First-principles data

Compound	Space group	System	Functional	Remark	Result
(112) tetragonal Pd4Ag3Cd surface	I4/mmm, no. 139	-	DFT-PBEsol	-	surface energy 1.51 J/m2
monoclinic Na2ZnSnGe4	Cc, no. 9	-	DFT-r2SCAN	-	net moment 0.00 μB/atom
(02-21) rhombohedral LaBiAl2O6 surface	R3, no. 146	-	DFT-r2SCAN	-	surface energy 1.33 J/m2
tetragonal LiMg4InSi	P4/mmm, no. 123	-	r2SCAN, for the best-conducting or the mean polarisation	above a zero of ε1 at 0.68 eV that is too damped to count	energy of the lowest plasmon for the best-conducting or the mean polarisation 12.27 eV
tetragonal TaVO4	I41md, no. 109	temperature: 300, grain: 50	Boltzmann equation in PET-OMat, on a structure that the potential relaxed and DFT didn't	-	share of the lattice thermal conductivity that is tunnelling between modes at 300 K by the Boltzmann equation in a learned potential 5.63 %; share of the heat-carrying phonons' scattering that is by four-phonon collisions at 300 K by the Boltzmann equation in a learned potential 6.6 %; free path beyond which half of the heat is carried at 300 K by the Boltzmann equation in a learned potential 34.0 nm; lattice thermal conductivity along a at 300 K by the Boltzmann equation in a learned potential 8.20 W/(m K); lattice thermal conductivity along b at 300 K by the Boltzmann equation in a learned potential 8.20 W/(m K); lattice thermal conductivity along c at 300 K by the Boltzmann equation in a learned potential 9.85 W/(m K)
orthorhombic Tl2AgBrCl2	Cmmm, no. 65	-	Meep, on r2SCAN with the gap of HSE06	-	wire-grid extinction ratio at 193 nm 30.5 dB; wire-grid transmittance at 193 nm 28 %
triclinic SrLaGd2Cu2TaO10	P-1, no. 2	-	r2SCAN+U	-	energy of formation -2.97 eV/atom
monoclinic CdZr4N6	C2/m, no. 12	-	DFT-PBEsol	-	volume 13.1 Å³/atom
monoclinic HfW2O8 (hafnium tungstate)	C2/c, no. 15	-	r2SCAN+U with the gap of HSE06, with independent particles	-	film's extinction coefficient k at 193 nm 1.34; film's refractive index n at 193 nm 2.46
CuSeCl5	C2	-	r2SCAN+U+rVV10	-	density 3.22 g/cm³
hexagonal Ni3Sn	-	double counting: fixed, bands: r2scan, kelvin: 600	r2SCAN+DMFT at 600 K with a fixed double counting, paramagnetic, with an assumed rate for phonons	with mostly assumed scattering	resistivity at 600 K by DMFT 36 μΩ cm; Seebeck coefficient at 600 K by DMFT -44 μV/K
BeFeSiO4	R-3	-	r2SCAN+U, Reuss's bound at 300 K	-	Reuss bulk modulus at 300 K by r2SCAN+U 121.7 GPa
tetragonal Li3Mg2ZnAs3	I-4m2, no. 119	-	DFT-r2SCAN	-	energy of formation -0.80 eV/atom
tetragonal Sr2NbO4	I4/mmm, no. 139	-	DFT-PBEsol	-	energy of formation -2.87 eV/atom
(111) cubic NaLi2Ga surface	Fm-3m, no. 225	-	DFT-r2SCAN	-	surface energy 0.49 J/m2
rhombohedral Sr2IrAl	R3m, no. 160	-	r2SCAN+rVV10	-	spin polarisation of the current, negative for the minority spin 0.00 %; root-mean-square Fermi velocity 4.82 10⁵ m/s; lowest plasma frequency of any direction 2.86 eV; resistivity times mean free path 21.9 10⁻¹⁶ Ω m²; resistivity times mean free path, along the best axis 20.1 10⁻¹⁶ Ω m²; resistivity times mean free path, along the worst axis 26.8 10⁻¹⁶ Ω m²
trigonal K6ScHf2Te6Cl3	P-31m, no. 162	-	r2SCAN+rVV10	-	calculated band gap 0.00 eV
rhombohedral ordered CsW3Br1.5Cl5.5	R3, no. 146	-	DFT-r2SCAN	-	bulk modulus 6 GPa
orthorhombic TaCuSi	Pnma, no. 62	-	DFT-r2SCAN	-	volume 13.8 Å³/atom
Ca6Sn2NF	Fm-3m	-	DFT-HSE06	-	calculated band gap 0.61 eV
CaFe2O4-type strontium scandate	-	-	DFT-r2SCAN	-	net moment 0.00 μB/atom
orthorhombic LaO(O2)	Pmmn, no. 59	-	r2SCAN+rVV10	the magnetic order is undecided	largest atomic moment 0.33 μB; magnetisation 0.22 T; lead of parallel spins over the best other order 0.0 meV per magnetic atom
orthorhombic BSBr	P212121, no. 19	-	r2SCAN+rVV10	-	density 2.90 g/cm³; energy above competing phases 69 meV/atom; cohesive energy 4.10 eV/atom
cubic LiCa2Al	Fm-3m, no. 225	-	DFT-r2SCAN	-	phonon-limited resistivity at 300 K along the best direction in r2SCAN 55.59 μΩ cm; ratio of the highest to the lowest resistivity by direction in r2SCAN 1.00; phonon-limited resistivity at 77 K by Ziman's formula in r2SCAN 8.44 μΩ cm; rise of the phonon-limited resistivity with temperature at 300 K in r2SCAN 0.364 % per K; Drude lifetime of the electrons at 300 K in r2SCAN 11.8 fs; plasma energy in r2SCAN 2.73 eV